First-principles data

- amorphous In-Ga-Zn-O (In:Ga:Zn = 5:1:6), O atom (bonded to 1 In and 2 Zn; to 2 In and 2 Zn without the defect; 1.74 Å from the defect) at an O vacancy holding two H (charge +2; as one H on metal and a hydroxyl; the missing O was bonded to 2 In and 1 Ga; nearest metals Ga at 1.8 Å, In at 2.3 Å, In at 2.4 Å, Zn at 3.4 Å and Zn at 3.7 Å): r2SCAN meta-GGA (remark: not checked against measurements; a learned potential made the glass; without the cell's charged background, about 0.2 eV higher per unit of positive charge; with the core hole its sign may differ) initial-state O 1s core-level binding energy shift relative to the O average in the defect-free film -0.07 eV, defect-induced initial-state shift in the O 1s binding energy of the same atom -0.09 eV
- non-crystalline In-Zn oxide of metal composition In:Zn = 1:1, O atom (bonded to 3 In and 1 Zn; 3.12 Å from the defect) at interstitial H (charge +1; as a hydroxyl; nearest metals Zn at 2.2 Å, In at 2.6 Å, In at 2.7 Å, In at 2.7 Å and In at 2.9 Å): r2SCAN meta-GGA (remark: not checked against measurements; a learned potential made the glass; without the cell's charged background, about 0.2 eV higher per unit of positive charge; with the core hole its sign may differ) initial-state O 1s core-level binding energy shift relative to the O average in the defect-free film 0.12 eV, defect-induced initial-state shift in the O 1s binding energy of the same atom 0.04 eV
- amorphous In-Ga-Zn oxide (In:Ga:Zn = 2:1:3), O atom (bonded to 1 In, 1 Ga and 1 Zn; 3.34 Å from the defect) at an O vacancy (charge +2; the missing O was bonded to 2 In and 2 Zn; nearest metals In at 2.4 Å, In at 2.4 Å, Zn at 2.6 Å, Zn at 3.4 Å and Zn at 3.5 Å): r2SCAN meta-GGA (remark: not checked against measurements; a learned potential made the glass; without the cell's charged background, about 0.2 eV higher per unit of positive charge; with the core hole its sign may differ) initial-state O 1s core-level binding energy shift relative to the O average in the defect-free film -0.09 eV, defect-induced initial-state shift in the O 1s binding energy of the same atom -0.01 eV
- non-crystalline In-Ga oxide of metal composition In:Ga = 1:5, O atom (neighbours Ga at 1.96 Å (which has 4 O), Ga at 1.97 Å (4 O), In at 2.18 Å (5 O), In at 2.38 Å (6 O); 2.25 Å from the defect) at an O vacancy (charge +2; the missing O was bonded to 1 In and 2 Ga; nearest metals Ga at 2.1 Å, In at 2.3 Å, Ga at 3.1 Å, Ga at 3.5 Å and In at 3.6 Å): r2SCAN meta-GGA (remark: not checked against measurements; a learned potential made the glass; without the cell's charged background, about 0.2 eV higher per unit of positive charge; with the core hole its sign may differ) initial-state O 1s core-level binding energy shift relative to the O average in the defect-free film 1.49 eV, defect-induced initial-state shift in the O 1s binding energy of the same atom 1.59 eV